* Ge3P4 (space group P63/m): DFT (PBE) (remark: doubtful) enthalpy of formation 0.23 eV/atom
* tetragonal ordered CaZr0.5Hf0.5O3 (space group P4mm, #99): DFT (PBE) enthalpy of formation -3.26 eV/atom
* orthorhombic PtPdSnSi (space group Pmc21, #26): RPBE enthalpy of formation -0.43 eV/atom
* trigonal Na6VMn2F18 (space group P-3m1, #164): PBE+U enthalpy of formation -2.90 eV/atom
* orthorhombic Ag2InSn (space group Cmmm, #65): r²SCAN+rVV10 (remark: doubtful: it includes the strain energy of another functional's geometry) enthalpy of formation 0.07 eV/atom
* orthorhombic TiC2O6 (space group C222, #21): r2SCAN meta-GGA enthalpy of formation -1.61 eV/atom
* trigonal Ge5Sn (space group P3m1, #156): MACE-MPA-0 (machine-learned potential) enthalpy of formation 0.03 eV/atom
* rhombohedral AgAu3O2 (space group R-3m, #166): rSCAN (remark: doubtful: it includes the strain energy of another functional's geometry) enthalpy of formation 0.01 eV/atom
* hexagonal BiNbSe4 (space group P-6m2, #187): DFT-LDA enthalpy of formation -0.37 eV/atom
* PbZnSSe (space group R3m): DFT (PBE) (remark: doubtful: it includes the strain energy of another functional's geometry) enthalpy of formation -0.44 eV/atom
* orthorhombic Pt3Ni3Al2 (space group Pmmm, #47): DFT (PBE) enthalpy of formation -0.62 eV/atom
* tetragonal NiRu (space group P4/mmm, #123): DFT (PBE) enthalpy of formation 0.16 eV/atom
* MnP-type nickel germanide: DFT (PBE) (remark: doubtful: it includes the strain energy of another functional's geometry) enthalpy of formation -0.28 eV/atom
* tetragonal CoTl3 (space group P42/mnm, #136): DFT (PBEsol) enthalpy of formation 0.22 eV/atom
* Hg2AsCl (space group R3m): DFT (PBEsol) (remark: doubtful: it includes the strain energy of another functional's geometry) enthalpy of formation -0.16 eV/atom
* monoclinic TaVSe5 (space group C2/m, #12): DFT (PBE) enthalpy of formation -0.37 eV/atom
* trigonal ordered GaTe0.5Se0.5 (space group P3m1, #156): DFT-LDA enthalpy of formation -0.39 eV/atom
* HAsTe3 (space group R-3): r2SCAN meta-GGA (remark: doubtful: it includes the strain energy of another functional's geometry) enthalpy of formation 0.34 eV/atom
* orthorhombic Ag6SnSb (space group Pmm2, #25): DFT-LDA (remark: doubtful: it includes the strain energy of another functional's geometry) enthalpy of formation 0.05 eV/atom
* trigonal AuCuSnBi (space group P3m1, #156): DFT (PBEsol) enthalpy of formation -0.07 eV/atom
* hexagonal TaMoS4 (space group P-6m2, #187): rev-vdW-DF2 enthalpy of formation -1.10 eV/atom
* Nb6WC2P5 (space group P3m1): revTPSS (remark: doubtful: it includes the strain energy of another functional's geometry) enthalpy of formation -0.72 eV/atom
* monoclinic AuInMn3O8 (space group Cm, #8): r2SCAN meta-GGA (remark: doubtful: it includes the strain energy of another functional's geometry) enthalpy of formation -1.65 eV/atom
* tetragonal ordered In0.5Al0.5Sb (space group P-4m2, #115): PET-MAD-S 1.6+D3(BJ) (machine-learned potential) enthalpy of formation -0.20 eV/atom
* orthorhombic RuCoPdSi6 (space group Imm2, #44): PET-OMat-S (machine-learned potential) enthalpy of formation -0.36 eV/atom
* monoclinic InGaNSb (space group Cm, #8): DFT-LDA (remark: doubtful: it includes the strain energy of another functional's geometry) enthalpy of formation -0.06 eV/atom
* KEuAu2As2 (space group P-3m1): PET-OMat-S (machine-learned potential) enthalpy of formation -0.69 eV/atom
* monoclinic In4Al2B2Sb3As5 (space group Pm, #6): r2SCAN meta-GGA enthalpy of formation -0.09 eV/atom
* tetragonal ordered SnHf0.5Zr0.5O3 (space group P4/mmm, #123): r2SCAN meta-GGA enthalpy of formation -2.50 eV/atom
* NbMoCr2N2 (space group P4mm): RPBE (remark: doubtful: it includes the strain energy of another functional's geometry) enthalpy of formation -0.38 eV/atom
* monoclinic silicon carbide (SiC) (space group C2/c, #15): r2SCAN meta-GGA (remark: doubtful: the cells may differ in a second way, such as a distortion that only some of them made, so their differences needn't come from the stated change) enthalpy of formation 0.60 eV/atom [observed: SiC (3C, F-43m): formation enthalpy = -66.9 kJ/mol (300 K)]
* NiGeAs (space group F-43m): r2SCAN meta-GGA enthalpy of formation -0.07 eV/atom